First-principles data

## pristine RuAl (110) facet, surface Ru atom (bonded to 6 Al and 4 Ru, and to C and Si of the adsorbate; 0.3 Å above the adsorbate-free surface's top heavy atom) beside reacted SiMe3(NHSiMe3) (split into C5H16NSi2 (on Ru) and CH3 (on Ru)), 1.00 nm⁻² coverage
RPBE ΔSCF on r2SCAN+rVV10 geometries results
remark: its lab check passed, but had no case like this; other products may be lower
Ru 3d5/2 BE shift from the substrate signal: 0.38 eV

## gaseous ruthenium tetroxide (RuO4), Ru atom (bonded to 4 O), free molecule
PBEsol ΔSCF on r2SCAN+rVV10 geometries results
remark: its lab check passed, but lacked some of these elements; functionals disagree widely; less sure for a transition metal in a compound
core-level Ru 3d5/2 binding-energy shift (relative to Ru bonded to 10 C in gaseous RuCp2): 9.13 eV

## Ru(0001), with a quarter layer of O in hcp hollows (2×2), Ru atom (in C9H9O3Ru; bonded to 7 C) of the adsorbed product of the step Ru(dmbd)(CO)3 → C9H9O3Ru* + H* (Ru(dmbd)(CO)3 dissociates at a C-H bond of one of the diene's methyls; dmbd = 2,3-dimethylbutadiene), coverage 0.99 per nm²
r2SCAN ΔSCF on r2SCAN+rVV10 geometries results
remark: not checked against measurements; the product may have lower forms; less sure for a transition metal in a compound
core-level Ru 3d5/2 binding-energy shift (relative to Ru bonded to 7 C in gaseous Ru(dmbd)(CO)3, after adding the adsorbate-free surface's work function): -1.31 eV
initial-state part of the Ru 3d5/2 shift (relative to Ru bonded to 7 C in gaseous Ru(dmbd)(CO)3, after adding the adsorbate-free surface's work function): 1.16 eV
final-state (screening) part of the Ru 3d5/2 shift (relative to Ru bonded to 7 C in gaseous Ru(dmbd)(CO)3, after adding the adsorbate-free surface's work function): -2.47 eV

## gaseous (benzene)(1,3-cyclohexadiene)ruthenium (Ru(C6H6)(chd)), Ru atom (bonded to 10 C), isolated molecule
r2SCAN ΔSCF on r2SCAN+rVV10 geometries results
remark: its lab check passed, but lacked some of these elements; less sure for a transition metal in a compound
core-level Ru 3d5/2 binding-energy shift (relative to Ru bonded to 10 C in gaseous RuCp2): -0.42 eV
initial-state part of the Ru 3d5/2 shift (relative to Ru bonded to 10 C in gaseous RuCp2): -0.01 eV
final-state (screening) part of the Ru 3d5/2 shift (relative to Ru bonded to 10 C in gaseous RuCp2): -0.41 eV